Calculated properties

With HSE06 on r²SCAN geometries, we obtain for an O atom (bonded to 1 In and 3 Zn at 1.90 to 2.37 Å) in amorphous In-Zn oxide (In:Zn = 1:2) (defect-free, quenched sample 2) (remark: such values missed their lab check; a learned potential made the glass) an oxygen-17 quadrupolar coupling C_Q of -3.03 MHz.
With LAK on r²SCAN geometries, we obtain for an O atom (bonded to 3 In and 1 Zn; 3.07 Å from the defect) at interstitial H (charge -1; as H on metal; nearest metals Zn at 1.7 Å, In at 2.0 Å, In at 2.8 Å, In at 3.0 Å and Zn at 3.1 Å) in amorphous In-Ga-Zn-O (In:Ga:Zn = 5:1:6) (remark: such values missed their lab check; a learned potential made the glass; usually not the lowest form at this charge) an oxygen-17 quadrupolar coupling C_Q of 1.31 MHz.